{"formula": "PtSe2/BiOI heterobilayer", "xc": "r²SCAN+rVV10 with HSE06 band edges", "remark": "this method failed a lab check: barrier for holes", "VBM of BiOI relative to PtSe2 [eV]": -0.917}
{"formula": "CdI2/PtO2 heterobilayer", "xc": "r²SCAN+rVV10", "Eb [meV Å⁻²]": 13.0, "interlayer distance d [Å]": 3.17, "dipole-induced potential step at the interface [eV]": -0.178}
{"formula": "cubic HfO2(111) deposited on hexagonal Na3Sb(0001)", "xc": "r²SCAN+rVV10 with HSE06 band edges", "VBM of HfO2 relative to Na3Sb [eV]": -4.61, "CBM of HfO2 relative to Na3Sb [eV]": -0.0665}
{"formula": "monolayer MoTe2 on Zn(0001)", "xc": "r²SCAN+rVV10", "unrelaxed interfacial cleavage energy [J/m²]": 0.486, "monolayer–substrate separation [Å]": 3.32, "contact work function [eV]": 4.25, "sheet-induced vacuum level shift [eV]": -0.0716}
{"formula": "I-42d ZnGeAs2(110) on Fm-3m KBr(100), fit 2", "xc": "r²SCAN+rVV10 with HSE06 band edges", "VBM of ZnGeAs2 relative to KBr [eV]": 1.66, "CBM of ZnGeAs2 relative to KBr [eV]": -2.84}
{"formula": "AgInO8Se2", "sg": "C2/m", "xc": "r²SCAN", "volume [Å3/atom]": 14.6}
{"formula": "Hf6Zn6N", "sg": "Fd-3m", "case": "(100) surface", "xc": "r²SCAN", "γ_surf [J/m²]": 1.92}
{"formula": "I4/mmm In(101) on I4/mcm CuAl2(101), fit 4", "xc": "r²SCAN+rVV10", "interface separation energy [J/m²]": 1.44, "shortest distance across the interface [Å]": 2.68, "contact potential difference Φ(In) − Φ(CuAl2) [eV]": -0.765}
{"formula": "P63/mmc La(0001) on P42/mnm CrO2(110)", "xc": "r²SCAN+rVV10", "interface separation energy [J/m²]": 5.19, "shortest distance across the interface [Å]": 2.20, "contact potential difference Φ(La) − Φ(CrO2) [eV]": -2.68}
{"formula": "cubic Li2Te(111) deposited on tetragonal BaTiO3(210)", "xc": "r²SCAN+rVV10 with HSE06 band edges", "VBM of Li2Te relative to BaTiO3 [eV]": 2.04, "CBM of Li2Te relative to BaTiO3 [eV]": 1.68}
{"formula": "interface of LaGaO3 with La0.5Y0.5Al0.25Sc0.75O3 grown on SrTiO3(001)", "xc": "a dielectric-dependent hybrid + SOC", "VBM of LaGaO3 relative to La0.5Y0.5Al0.25Sc0.75O3 [eV]": -0.113, "calculated Eg(LaGaO3) [eV]": 5.78, "calculated Eg(La0.5Y0.5Al0.25Sc0.75O3) [eV]": 6.43}
{"formula": "cubic YN(100) on top of trirutile MgSb2O6(001)", "xc": "r²SCAN+rVV10", "interface separation energy [J/m²]": 2.39, "shortest distance across the interface [Å]": 2.14, "interfacial dipole shift [eV]": -3.10}
{"formula": "interface of KTa0.5Sb0.5O3 with SrSnO3 grown on CaZr0.75Ti0.25O3(001)", "xc": "a dielectric-dependent hybrid + SOC", "remark": "this method failed a lab check: barrier for electrons", "CBM of SrSnO3 relative to KTa0.5Sb0.5O3 [eV]": -0.704}
{"formula": "hexagonal Hf(10-11) on top of tetragonal Cu2ZnSiTe4(001), lattice match 2", "xc": "r²SCAN+rVV10", "shortest distance across the interface [Å]": 2.66, "interfacial dipole shift [eV]": -0.470}
{"formula": "Im-3m Ta(100) on Pbam Pb3O4(100)", "xc": "r²SCAN+rVV10", "remark": "this method failed a lab check: work of separation", "interface separation energy [J/m²]": 3.74}
{"formula": "Pnma CaSnO3(100) on I-42d CuInS2(110)", "xc": "r²SCAN+rVV10 with HSE06 band edges", "VBM of CaSnO3 relative to CuInS2 [eV]": -2.48, "CBM of CaSnO3 relative to CuInS2 [eV]": 0.539}
{"formula": "orthorhombic PdP2O6(010) on top of B1 MgO(100)", "xc": "r²SCAN+rVV10", "shortest distance across the interface [Å]": 2.11}
{"formula": "cubic NaCl(110) on top of orthorhombic AlGaN2(100) [wurtzite (11-20)]", "xc": "r²SCAN+rVV10", "interface separation energy [J/m²]": 0.721, "shortest distance across the interface [Å]": 2.25, "interfacial dipole shift [eV]": -1.83}
{"formula": "half-Heusler TaRuSb(110) on top of orthorhombic GeS(100)", "xc": "r²SCAN+rVV10", "interface separation energy [J/m²]": 1.29, "shortest distance across the interface [Å]": 2.41, "interfacial dipole shift [eV]": 0.196}
{"formula": "3C-Ag(111) on top of cubic Rb2PtCl6(111), lattice match 3", "xc": "r²SCAN+rVV10", "remark": "this method failed a lab check: work of separation", "interface separation energy [J/m²]": 0.640}
{"formula": "Mg2VN3", "sg": "Cmc21", "xc": "DD-r²SCANH", "calculated band-gap energy [eV]": 3.45}
{"formula": "I4mm Pb2ZrTiO6(110) [perovskite (100)] on Ibam SiSe2(010)", "xc": "r²SCAN+rVV10 with HSE06 band edges", "VBM of Pb2ZrTiO6 relative to SiSe2 [eV]": 1.23}
{"formula": "trigonal SrGeTeO6(0001) on top of hexagonal MoTe2(0001), lattice match 2", "xc": "r²SCAN+rVV10", "interface separation energy [J/m²]": 0.338, "shortest distance across the interface [Å]": 3.26}
{"formula": "NiSi2/CdZnTe2(001) interface", "xc": "r²SCAN with HSE06 band edges", "remark": "this method failed a lab check: a barrier's change between two contacts on one III–V crystal; this method failed a lab check: a barrier's change between two nitrides or other such compounds on Si or Ge", "Schottky barrier Φn [eV]": 0.685, "Schottky barrier Φp [eV]": 0.792}